DFT results

Compound, Symmetry, Theory, Remark, Energy relative to the I422 order [meV/atom]
ZnCdCu2F8, Cccm, DFT (r2SCAN), doubtful: it includes the strain energy of another functional's geometry, -2.489